compound, symmetry, system, theory, remark, result, measured
PdNi9Al2, "P4/mmm, no. 123", "-3% biaxial strain in the (001) plane, other dimensions held", PBE, doubtful, magnetic moment 0.2 μB per atom, -
PtCu6, "R-3m, no. 166", at 10 GPa, r2SCAN, -, volume 12 Å³ per atom, -
Mg4ZrN4, "P-43m, no. 215", +1.5% biaxial strain in the (001) plane, PBE, -, volume 14 Å³ per atom, -
1T-hafnium diselenide, -, -, PBE+D3(BJ), -, calculated band gap 0.3 eV, band gap 1.13 eV